Computed values

Within GGA-PBEsol, Na₂BeC₄ (space group I4̄2d) is found to have a volume of 16.8 Å³/atom.

SiIF₇ (space group P1̄) was studied in r2SCAN+D4, where its theoretical band gap equals 2.27 eV.

Si3C5 (space group P-43m) was studied in r²SCAN, where its energy of formation equals 0.18 eV/atom.

Within r2SCAN+rVV10, MgCd₂S₃ (space group Immm) is found to have an energy of formation of -1.04 eV/atom.

Within HSE, Li₂SiN₂ (space group P2₁2₁2₁) is found to have a theoretical band gap of 4.94 eV.

Li₃AsSe₄ (space group Pmn2₁) was studied in r²SCAN, where its volume equals 24.1 Å³/atom.

Within r2SCAN with spin-orbit coupling, defect chalcopyrite cadmium indium telluride (space group I4̄) is found to have a split-off energy of the valence edge in r2SCAN of 0.802 eV, a spin splitting at the valence edge in r2SCAN of 2 meV, a Rashba coefficient of the valence edge in r2SCAN of 0.20 eV Å, a spin splitting at the conduction edge in r2SCAN of 2 meV and a Rashba coefficient of the conduction edge in r2SCAN of 0.22 eV Å.

Within HSE, Ba₃Y₂UO₉ (space group P6₃/mmc) is found to have a band gap by HSE06 of 3.55 eV.

Pd₃HgSn₈ (space group Pm3̄m) was studied in r²SCAN, where its energy of formation equals -0.17 eV/atom.

Within r2SCAN+rVV10, K₅InTe₄ (space group I4̄) is found to have a volume of 44.5 Å³/atom.

Within r2SCAN+U+rVV10, VF4 (space group Fdd2) is found to have a largest atomic moment of 0.76 μB, a magnetisation of 0.00 T and a lead of parallel spins over the best other order of -3 meV per magnetic atom.

Within GGA-PBE, Ba₃Gd₂Lu₂O₉ (space group R3) is found to have an energy of formation of -3.13 eV/atom.